formula; symmetry; system; theory; remark; result; lab value
AlNi5; Pmmn; (010) slab, 11.1 Å film; HSEsol; doubtful; work function Φ 4.28 eV; -
GaCo2Fe; Fm-3m; Sn_Ga, 1 in 8; GGA-PBEsol; -; "cell length a 5.673 Å; avg. dopant–NN distance (8 neighbors) 2.517 Å; atomic volume change ΔΩ/Ω_0 1.921 %"; -
Al2B4N5P; R3; -; rev-vdW-DF2; -; E_form -0.81 eV atom⁻¹; -
potassium chromium disulfide; P-3m1; (10-10) slab, 9.3 Å film; SCAN+rVV10; -; maximum spin magnetic moment on a single atom 3.028 μ_B; -
lanthanum lutetium oxide; P63/mmc; (11-20) slab, 7.6 Å film; HSE06 hybrid DFT; -; computed lowest direct band-gap energy E_dir 4.019 eV; bulk LaLuO3 (perovskite, Pnma): optical gap = 5.6 eV
Na5Cl4Br; C2/m; (010) slab, 6.0 Å film; r2SCAN meta-GGA; -; ionization potential (IP) 6.20 eV; -
Zn2Cd2SSe3; P3m1; neutral V_Zn (next to 4 Se), 32-atom cell, from the pure elements; r2SCAN meta-GGA; -; formation energy E_f 3.77 eV; -
Al3NiCoW3; P-62c; -; r2SCAN meta-GGA; -; "crystallographic density D_x 10.82 g/cc; avg. NN distance r_NN 2.607 Å; cell length a 7.014 Å; c-axis length 5.404 Å; Co–neighbour distance averaged over the 11 closest atoms 2.621 Å; Ni–neighbour distance averaged over the 11 closest atoms 2.622 Å"; -
AlAgLa4; P4/mmm; -; MACE-MPA-0 (machine-learned potential); without LO-TO splitting; top zone-centre optical mode 196 cm-1; -
NiPdCoMn; P42/mmc; neutral V_Mn, 32-atom cell; GGA-PBEsol; -; "average nearest-neighbor outward relaxation at the defect site -0.035 Å; max. displacement of host atoms 0.071 Å"; -
Cu14AuRh; Amm2; -; r2SCAN+SOC; -; DOS within ~0.4 eV of E_F 0.371 states/eV per atom; -
Ni7PtGe5Si3; Pm; Cu_Ni (site 2 of 7), 1 in 14; r2SCAN meta-GGA; -; substitution energy E_sub 1.07 eV; -